DFT results

Compound & System & Functional & Remark & Sublimation entropy at 298 K and 1 bar [J/(mol K)] \\
\hline
solid Sn(PMe3)2Cl4 & molecular solid crystallizing in P21/c, primitive cell containing 2 formula units & rev-vdW-DF2 & this method missed its lab check on differences between like compounds; probably too high, as the crystal has no thermal expansion or disorder; a very soft mode may overstate the entropy and pressure & 241 \\
solid Al(C2H6Te)Br3 (C2H6Te has SMILES C[Te]C) & molecular crystal, space group Pbcm, 4 formula units per primitive cell & rev-vdW-DF2 & this method missed its lab check on differences between like compounds; probably too high, as the crystal has no thermal expansion or disorder & 215 \\
solid Ru(tfac)2(CO)2 & type: molecular crystal, space group: P1̄, Z (primitive): 2, model: ordered (actual crystal disordered) & rev-vdW-DF2 & this method missed its lab check on differences between like compounds; probably too high, as the crystal has no thermal expansion or disorder & 245 \\
the sublimation Os2(C5HF6N2)2(CO)6(s) → Os2(C5HF6N2)2(CO)6(g) (C5HF6N2 has SMILES FC(F)(F)c1cc(C(F)(F)F)[n-]n1) & molecular crystal, space group P-421m, 2 formula units per primitive cell & rev-vdW-DF2 & this method missed its lab check on differences between like compounds; probably too high, as the crystal has no thermal expansion or disorder & 254 \\
sublimation Cd2(S2CNEt2)4(s) → Cd2(S2CNEt2)4(g) & molecular solid crystallizing in P21/c, primitive cell containing 2 formula units & rev-vdW-DF2 & this method missed its lab check on differences between like compounds; probably too high, as the crystal has no thermal expansion or disorder & 333 \\
solid Cu(C7H11N2)(C5H12Si) (C7H11N2 has SMILES CC([NH-])=CC1=NCCC1, C5H12Si has SMILES C=C[Si](C)(C)C) & molecular solid crystallizing in P21/c, primitive cell containing 4 formula units & rev-vdW-DF2 & this method missed its lab check on differences between like compounds; probably too high, as the crystal has no thermal expansion or disorder & 240 \\
solid CH8BN (SMILES [BH3-][NH2+]C) & molecular crystal, SG Pnma, 4 f.u./primitive cell & rev-vdW-DF2 & this method missed its lab check on differences between like compounds; probably too high, as the crystal has no thermal expansion or disorder & 176 \\
solid AsCl3 & molecular crystal, space group P212121, 4 formula units per primitive cell & rev-vdW-DF2 & this method missed its lab check on differences between like compounds; probably too high, as the crystal has no thermal expansion or disorder & 164 \\
solid Ga(dmap)2(Me) & molecular crystal, space group P-1, 2 formula units per primitive cell & rev-vdW-DF2 & this method missed its lab check on differences between like compounds; probably too high, as the crystal has no thermal expansion or disorder & 225 \\
solid Ni(C4H10O2PS2)2 (C4H10O2PS2 has SMILES CCOP(=S)([S-])OCC) & molecular crystal, space group P21/c, 2 formula units per primitive cell & rev-vdW-DF2 & this method missed its lab check on differences between like compounds; probably too high, as the crystal has no thermal expansion or disorder; a very soft mode may overstate the entropy and pressure & 295 \\
sublimation 1/2 Ga2(OSiMe3)2Cl4(s) → GaC3Cl2H9OSi(g) & molecular crystal, P21/c symmetry, primitive-cell Z = 2, hypothetical structure with the Al analogue as template & rev-vdW-DF2 & this method missed its lab check on differences between like compounds; probably too high, as the crystal has no thermal expansion or disorder & 220 \\
solid Ce(C5HMe4)3 (C5HMe4 has SMILES Cc1c(C)c(C)[cH-]c1C) & molecular solid crystallizing in R3̄, primitive cell containing 2 formula units & rev-vdW-DF2 & this method missed its lab check on differences between like compounds; probably too high, as the crystal has no thermal expansion or disorder & 238 \\
sublimation 1/2 Ga2(C2H6NO)2(Me)4(s) → GaC4H12NO(g) (C2H6NO has SMILES CN(C)[O-]) & molecular solid crystallizing in P21/c, primitive cell containing 2 formula units & rev-vdW-DF2 & this method missed its lab check on differences between like compounds; probably too high, as the crystal has no thermal expansion or disorder & 222 \\
solid Fe(C7H7O)2 (C7H7O has SMILES CC([O-])=C1C=CC=C1) & molecular solid crystallizing in P21/c, primitive cell containing 4 formula units & rev-vdW-DF2 & this method missed its lab check on differences between like compounds; probably too high, as the crystal has no thermal expansion or disorder & 231 \\
solid Zn4(C4H10NO)3(OMe)(Me)4 (C4H10NO has SMILES CCN([O-])CC) & molecular crystal, space group R3, 1 formula unit per primitive cell & rev-vdW-DF2 & this method missed its lab check on differences between like compounds; probably too high, as the crystal has no thermal expansion or disorder & 249 \\
sublimation Al3(OMe)3Cl6(s) → Al3(OMe)3Cl6(g) & molecular solid crystallizing in P21/c, primitive cell containing 4 formula units & rev-vdW-DF2 & this method missed its lab check on differences between like compounds; probably too high, as the crystal has no thermal expansion or disorder & 236 \\